Q: What does r²SCAN give for Sc2InAl (Fm-3m)?
A: The shear modulus G is 33 GPa and the Young modulus is 86 GPa.

Task: estimate the r²SCAN+rVV10 result for KTl2NbTe4 (I-42m).
Answer: shear modulus G 7 GPa and Young modulus 18 GPa

Q: What does r²SCAN give for LuCoO3 perovskite (Pnma)?
A: The shear modulus G is 114 GPa and the Young modulus is 294 GPa.

Q: What does r²SCAN give for SnRu₄Zr₃Te₂ (No. 156)?
A: The shear modulus G is 78 GPa and the Young modulus is 201 GPa.

Task: estimate the PBE result for MgAlSiN3 (Cc).
Answer: shear modulus G 110 GPa and Young modulus 274 GPa

Q: What does r²SCAN+rVV10 give for CsTiF4 (P4/mmm)?
A: The shear modulus G is 25 GPa and the Young modulus is 65 GPa.

Task: estimate the r²SCAN+rVV10 result for Bi₂O₃ (No. 227).
Answer: shear modulus G 22 GPa and Young modulus 55 GPa
In experiments on Bi2O3 (β (tetragonal)), the Young's modulus is 90 GPa (490 nm film on fused quartz, (021) oriented, nanoindentation).

Q: What does r²SCAN give for Cr₃Ta₂Si (No. 194)?
A: The shear modulus G is 148 GPa and the Young modulus is 372 GPa.

Q: What does PBE give for GaPt₂Dy (No. 62)?
A: The shear modulus G is 41.9 GPa and the Young modulus is 113 GPa.

Q: What does r²SCAN give for SnLi₂N₂ (No. 164)?
A: The shear modulus G is 98.1 GPa and the Young modulus is 234 GPa.

Q: What does r²SCAN+rVV10 give for CdPoO₃ (No. 9)?
A: The shear modulus G is 20 GPa and the Young modulus is 55 GPa.

Task: estimate the r²SCAN result for IrReWB₆ (No. 8).
Answer: shear modulus G 210.9 GPa and Young modulus 517 GPa